MgZn2S3 in Cc, (010) surface, 5.7 Å film by LDA -> ionization potential 6.0 eV
PtTeSe, sheet by PBEsol (remark: doubtful) -> ionization potential 4.9 eV
ordered GaP$_{0.5}$As$_{0.5}$ (100) surface in Pmn2$_{1}$, orthorhombic, 5.9 Å film by PBE+D3(BJ) -> ionization potential 5.4 eV
WSSe in R3m, rhombohedral, 2D form, 1 layer by LDA (remark: doubtful) -> ionization potential 5.3 eV
YAl$_{2}$N$_{3}$ (110) surface in Cmc2$_{1}$, orthorhombic, 15.0 Å film by HSE06@PBE -> ionization potential 4.6 eV
AlSb, (11-20) film, about 11 Å thick by PBEsol -> ionization potential 5.0 eV
Pb5S4Se in Immm, (100) surface, 8.6 Å film by r2SCAN -> ionization potential 4.8 eV
cadmium(II) oxide (100) surface in P4$_{2}$/mnm, tetragonal, 6.1 Å film by PBE+D3 -> ionization potential 5.3 eV